{"compound": "arsenic triselenide (As₂Se₃)", "system": "neutral Se_As center in a sheet, 30-atom cell", "method": "RPBE", "remark": "doubtful", "electron affinity [eV]": 4.07}
{"compound": "In₃GaN₄", "space_group": "Pm", "method": "PET-MAD-S 1.6 (machine-learned potential)", "atomic volume [Å³ per atom]": 14.4}